Calculated properties

1. β-Si3N4(0001) with 6.0 NH2 and 6.0 NH per nm², band of the N-H stretch of weakly hydrogen-bonded NH bonded to two Si (one mode per cell) at the reacting site after the step N-MoF5* + NH3 → N-MoF4(NH2)* + HF (earlier: MoF6 binds at N-H and loses F as HF; one surface proton had also moved), 1.5 nm² cell: GGA-PBEsol (remark: such values missed their lab check in r2SCAN+rVV10; the product may have lower forms) harmonic wavenumber 3356 cm-1